Computed values

A C atom (bonded to 3 H and C) of intact adsorbed acetic acid on clean α-Al2O3(1-102) slab (adsorbed at a surface density of 0.82 × 10¹⁴ per cm²) was studied in PBEsol ΔSCF on r²SCAN+rVV10 geometries (remark: not checked against measurements; at best metastable, as a reacted form is lower), where its ΔBE(C 1s) vs. C bonded to 3 H and C in AcOH(g) equals -1.10 eV.

Within r²SCAN on HSE06 geometries, a complex of the O vacancy and the O vacancy (VO–VO) in beta-gallia (charge +1, spin 1/2, on the O site with 3 Ga at a mean 1.91 Å and the O site with 3 Ga at a mean 1.87 Å, about C1 symmetry, nucleus: Ga with 4 O at 1.83 to 1.91 Å, 5.79 Å from the atom with the most spin) (remark: this charge is never the stable one) is found to have a ⁶⁹Ga quadrupole coupling constant of 22.1 MHz and a ∫(ρ↑ − ρ↓) dV over the atom's Voronoi cell of 0.005 electrons.

A surface Y atom (bonded to 5 O, and to Cl of the adsorbate; 1.2 Å below the adsorbate-free surface's top heavy atom) beside reacted HfCl4 (split into Cl3Hf (on O and Y) and Cl (on Y)) on hydroxylated bixbyite Y2O3(111), with 3.1 bridging OH per nm² (coverage 0.52 per nm²) was studied in r²SCAN ΔSCF on r²SCAN+rVV10 geometries (remark: its lab check passed, but had no case like this; other products may be lower; less sure for a transition metal in a compound), where its Y 3d5/2 binding energy shift relative to the substrate peak equals 0.14 eV, its Y 3d5/2 initial-state shift vs. the substrate line equals 0.16 eV and its Y 3d5/2 final-state shift vs. the substrate line equals -0.02 eV.

Within PW6B95-D3(BJ)//ωB97X-D3(BJ), the reactant complex of the gas-phase ligand exchange Ir(acac)(cod) + Al(CH3)3 → Ir(CH3)(cod) + Al(acac)(CH3)2 (singlet; acac: acetylacetonate, cod: 1,5-cyclooctadiene) (remark: not checked against measurements) is found to have an enthalpy relative to the separated reactants at 298 K of -62.8 kJ/mol.

Within r²SCAN, a complex of Al on the Ti site and the O vacancy (AlTi–VO) in tetragonal strontium titanium oxide (I4/mcm) (+1 charge state, O site with O–Ti 1.96 Å ×2 and O–Sr 2.76 Å ×4) is found to have an avg. Bader charge (4 O sites, 2.0 Å from defect center) of -1.45 e, a q_Bader(O) for one atom 2.9 Å from the defect center of -1.47 e, an avg. Bader charge (4 Sr sites, 3.0 Å from defect center) of 1.62 e, a q_Bader(Ti) for one atom 3.2 Å from the defect center of 2.20 e, an avg. Bader charge (4 O sites, 3.4 Å from defect center) of -1.32 e and a q_Bader(Sr) for one atom 3.9 Å from the defect center of 1.63 e.

Within optB88-vdW//rev-vdW-DF2, Ru(OH) on the Al/Ru-terminated (110) surface of RuAl (remark: the same calculation in rev-vdW-DF2 missed its lab check) is found to have a formation energy, ΔE_form, using solid Ru, H2O gas and H2 gas as references of 0.58 eV.

Within rev-vdW-DF2, the band of the umbrella of GeH3 bonded to Ir (one mode per cell) at the reacting site after the step GeH4 → GeH3* + H* on uncovered (111) face of iridium (1.0 nm² surface cell) (remark: such values missed their lab check in r2SCAN+rVV10; the product may have lower forms) is found to have a band position (harmonic approximation) of 746 cm⁻¹.

the gas-phase dissociative ionization e⁻ + AlF3(py) → AlF2(py)⁺ + F + 2 e⁻ (py: pyridine) was studied in CCSD(T)//ωB97X-D3(BJ) (remark: not checked against measurements), where its thermochemical reaction threshold ΔE(0 K) equals 12.77 eV.